Computed values

Hartree-Fock gives NaRhTe2 [R3m, No. 160] a mean atomic volume of 27.6 Å³/atom. r²SCAN+SOC predicts that MgCdInBi [Pmmm, No. 47] (-1.6% uniaxial deformation along [001]) has a mean atomic volume of 25.5 Å³/atom. WC gives CsBa2F5 [I4/mmm, No. 139] a mean atomic volume of 21.5 Å³/atom. r²SCAN+SOC gives Ti3MoC2N2 [Cmmm, No. 65] a mean atomic volume of 9.8 Å³/atom. MACE-MPA-0 (machine-learned potential) gives Ti3MoSi2 [Fmm2, No. 42] (-1% uniaxial deformation along [010]) a mean atomic volume of 15.0 Å³/atom. rMS-RPBEl gives ZrAg2In [F-43m, No. 216] a mean atomic volume of 19.5 Å³/atom. mBEEF gives TaFeIrAl [F-43m, No. 216] a mean atomic volume of 13.8 Å³/atom. GGA-PBEsol predicts that Co2AlSi [Fm-3m, No. 225] (biaxial ε∥ = +0.8%, (110) plane) has a mean atomic volume of 10.9 Å³/atom. r²SCAN predicts that scheelite-type BaWO4 [I41/a] (-3% biaxial strain in the (001) plane) has a mean atomic volume of 16.4 Å³/atom. r²SCAN predicts that ordered CaHg0.5Zn1.5O3 [P3m1, No. 156] has a mean atomic volume of 14.5 Å³/atom. LDA gives YSH [P-6m2, No. 187] a mean atomic volume of 14.2 Å³/atom. mBEEF predicts that SnSiO4 [I-4] has a mean atomic volume of 18.1 Å³/atom. GGA-PBEsol predicts that Tl3OI [Pm-3m] has a mean atomic volume of 28.4 Å³/atom. r²SCAN gives KSbTe2 [R-3m, No. 166] a mean atomic volume of 35.9 Å³/atom. GGA-PBEsol predicts that ordered Sc0.5Al0.5N [I41/amd, No. 141] (biaxial ε∥ = -3%, (110) plane) has a mean atomic volume of 9.5 Å³/atom. HSE predicts that TaNbSi [Fmmm, No. 69] has a mean atomic volume of 16.1 Å³/atom.